DFT results

Formula  Space group  Theory  Result
monoclinic Bi2ZnPtO6  P21/c  r2SCAN  stiffness matrix element C11 190 GPa; stiffness matrix element C12 77.2 GPa; stiffness matrix element C13 71.6 GPa; stiffness matrix element C22 153 GPa; stiffness matrix element C23 98.4 GPa; stiffness matrix element C33 157 GPa
monoclinic Rb2ZrTe3  P21/c  r2SCAN+rVV10  stiffness matrix element C44 2.9 GPa; stiffness matrix element C55 10.4 GPa; stiffness matrix element C66 14.1 GPa; stiffness matrix element C15 1.7 GPa; stiffness matrix element C25 -5.3 GPa; stiffness matrix element C35 -8.2 GPa
monoclinic BiGeF7  P21  r2SCAN  stiffness matrix element C11 54.3 GPa; stiffness matrix element C12 30.0 GPa; stiffness matrix element C13 32.1 GPa; stiffness matrix element C22 55.2 GPa; stiffness matrix element C23 19.5 GPa; stiffness matrix element C33 127 GPa
HfNb2Fe  Cmcm  r2SCAN  stiffness matrix element C44 81.8 GPa; stiffness matrix element C55 57.4 GPa; stiffness matrix element C66 17.0 GPa
triclinic C8H9CoNO6  P-1  r2SCAN+rVV10  stiffness matrix element C11 60.1 GPa; stiffness matrix element C12 21.0 GPa; stiffness matrix element C13 29.1 GPa; stiffness matrix element C22 26.0 GPa; stiffness matrix element C23 28.3 GPa; stiffness matrix element C33 81.3 GPa
triclinic C26H20Eu2N4O18  P-1  r2SCAN+rVV10  stiffness matrix element C11 36.5 GPa; stiffness matrix element C12 14.2 GPa; stiffness matrix element C13 18.9 GPa; stiffness matrix element C22 64.8 GPa; stiffness matrix element C23 13.2 GPa; stiffness matrix element C33 24.8 GPa
monoclinic MoCrSi4  C2/m  r2SCAN  stiffness matrix element C44 202 GPa; stiffness matrix element C55 199 GPa; stiffness matrix element C66 215 GPa; stiffness matrix element C15 -0.4 GPa; stiffness matrix element C25 -8.1 GPa; stiffness matrix element C35 43.3 GPa
tetragonal CaNi2SiP  P4/nmm  r2SCAN  stiffness matrix element C11 226 GPa; stiffness matrix element C12 56.4 GPa; stiffness matrix element C13 102 GPa; stiffness matrix element C33 208 GPa; stiffness matrix element C44 85.3 GPa; stiffness matrix element C66 56.0 GPa
orthorhombic Zr2Cu2Al  Cmmm  r2SCAN  stiffness matrix element C11 201 GPa; stiffness matrix element C12 87.2 GPa; stiffness matrix element C13 107 GPa; stiffness matrix element C22 218 GPa; stiffness matrix element C23 95.2 GPa; stiffness matrix element C33 124 GPa
VFe2Pt2  C2/m  r2SCAN  stiffness matrix element C11 300 GPa; stiffness matrix element C12 159 GPa; stiffness matrix element C13 128 GPa; stiffness matrix element C22 245 GPa; stiffness matrix element C23 169 GPa; stiffness matrix element C33 291 GPa
TaMoAs4  Cm  r2SCAN  stiffness matrix element C11 316 GPa; stiffness matrix element C12 64.5 GPa; stiffness matrix element C13 86.9 GPa; stiffness matrix element C22 204 GPa; stiffness matrix element C23 117 GPa; stiffness matrix element C33 255 GPa
tetragonal Mn2CoNi9  P4/mmm  r2SCAN  stiffness matrix element C11 258 GPa; stiffness matrix element C12 144 GPa; stiffness matrix element C13 159 GPa; stiffness matrix element C33 276 GPa; stiffness matrix element C44 144 GPa; stiffness matrix element C66 138 GPa
monoclinic Sr8Ga3N8  C2/m  r2SCAN  stiffness matrix element C11 108 GPa; stiffness matrix element C12 40.5 GPa; stiffness matrix element C13 21.8 GPa; stiffness matrix element C22 131 GPa; stiffness matrix element C23 45.7 GPa; stiffness matrix element C33 97.0 GPa
triclinic C12H14O16Zn3 (zinc citrate dihydrate)  P-1  r2SCAN+rVV10  stiffness matrix element C44 12.5 GPa; stiffness matrix element C55 24.9 GPa; stiffness matrix element C66 19.0 GPa; stiffness matrix element C14 8.2 GPa; stiffness matrix element C15 3.5 GPa; stiffness matrix element C16 6.4 GPa
YOF  P21/c  r2SCAN  stiffness matrix element C44 57.9 GPa; stiffness matrix element C55 42.4 GPa; stiffness matrix element C66 60.3 GPa; stiffness matrix element C15 24.0 GPa; stiffness matrix element C25 -0.1 GPa; stiffness matrix element C35 -6.9 GPa
monoclinic Nb3CS3  P21/m  r2SCAN  stiffness matrix element C11 196 GPa; stiffness matrix element C12 76.9 GPa; stiffness matrix element C13 43.0 GPa; stiffness matrix element C22 241 GPa; stiffness matrix element C23 35.8 GPa; stiffness matrix element C33 205 GPa